| compound | symmetry | theory | result |
|---|---|---|---|
| neptunium disilicide (NpSi₂) | I4₁/amd | DFT-PBEsol | enthalpy of formation -0.22 eV per atom |
| strontium chromium osmium oxide (Sr₂CrOsO₆) | P2₁/m | r²SCAN+U | computed minimum direct band gap 0.88 eV |